DFT results

1. La4Sb3 (space group I-43d): the bands' velocities (r2SCAN, with PBEsol's spin-orbit correction) Drude plasma energy at the r2SCAN level, with any correction for the spin-orbit interaction 2.02 eV
2. rhombohedral AuSb3 (space group R-3m): the bands' velocities (r2SCAN, with PBEsol's spin-orbit correction) Drude plasma energy at the r2SCAN level, with any correction for the spin-orbit interaction 8.40 eV
3. rhombohedral Ba2Pt (space group R-3m): the bands' velocities (r2SCAN, with PBEsol's spin-orbit correction) Drude plasma energy at the r2SCAN level, with any correction for the spin-orbit interaction 2.43 eV
4. trigonal HfTa2C3 (space group P-3m1), spin-orbit: if heavy: the bands' velocities (r2SCAN, with PBEsol's spin-orbit correction) Drude plasma energy at the r2SCAN level, with any correction for the spin-orbit interaction 6.14 eV
5. tetragonal YTa2Ga4 (space group I4/mmm): the bands' velocities (r2SCAN, with PBEsol's spin-orbit correction) Drude plasma energy at the r2SCAN level, with any correction for the spin-orbit interaction 3.48 eV
6. PbY3N2 (space group P63/mmc): the bands' velocities (r2SCAN, with PBEsol's spin-orbit correction) Drude plasma energy at the r2SCAN level, with any correction for the spin-orbit interaction 3.45 eV
7. trigonal TaWC (space group P3m1): the bands' velocities (r2SCAN, with PBEsol's spin-orbit correction) Drude plasma energy at the r2SCAN level, with any correction for the spin-orbit interaction 5.74 eV
8. monoclinic Pt2PdSi (space group C2/m), spin-orbit: if heavy: the bands' velocities (r2SCAN, with PBEsol's spin-orbit correction) Drude plasma energy at the r2SCAN level, with any correction for the spin-orbit interaction 2.12 eV
9. MAX-phase Ta2GaC: the bands' velocities (r2SCAN, with PBEsol's spin-orbit correction) Drude plasma energy at the r2SCAN level, with any correction for the spin-orbit interaction 4.86 eV
10. CaY3Pt2 (space group Pmc21): the bands' velocities (r2SCAN, with PBEsol's spin-orbit correction) Drude plasma energy at the r2SCAN level, with any correction for the spin-orbit interaction 1.73 eV
11. orthorhombic Sc4BiS2 (space group Cmcm): the bands' velocities (r2SCAN, with PBEsol's spin-orbit correction) Drude plasma energy at the r2SCAN level, with any correction for the spin-orbit interaction 2.07 eV
12. trigonal PtSbTe (space group P3m1), spin-orbit: if heavy: the bands' velocities (r2SCAN, with PBEsol's spin-orbit correction) Drude plasma energy at the r2SCAN level, with any correction for the spin-orbit interaction 5.49 eV
13. Ta3Sb (space group Pm-3n): the bands' velocities (r2SCAN, with PBEsol's spin-orbit correction) Drude plasma energy at the r2SCAN level, with any correction for the spin-orbit interaction 1.86 eV
14. orthorhombic SrLa3Te4 (space group Cmmm): the bands' velocities (r2SCAN, with PBEsol's spin-orbit correction) Drude plasma energy at the r2SCAN level, with any correction for the spin-orbit interaction 3.75 eV
15. Hf2MoTl (space group P4/mmm): the bands' velocities (r2SCAN, with PBEsol's spin-orbit correction) Drude plasma energy at the r2SCAN level, with any correction for the spin-orbit interaction 3.75 eV
16. orthorhombic YAuIn2 (space group Cmcm), spin-orbit: if heavy: the bands' velocities (r2SCAN, with PBEsol's spin-orbit correction) Drude plasma energy at the r2SCAN level, with any correction for the spin-orbit interaction 3.72 eV